{"formula": "methylated amorphous SiO2 (a model of SiOCH), with 2.8 Si-CH3 and 1.4 OH per nm²", "case": "reaction hexyne → C6H10(CH3)* (in which the surface's Si-C bond parts, with what it took from the surface in brackets; hexyne = 3-hexyne), 1.45 nm² cell", "xc": "HSE06-D3(BJ)//r2SCAN+rVV10", "remark": "r2SCAN+rVV10 missed its lab check on barriers; one patch of a glass that a learned potential made; the slab may have a lower form", "activation barrier (from the adsorbed state) [eV]": 3.75, "transition-state energy (relative to the separated reactants) [eV]": 2.90}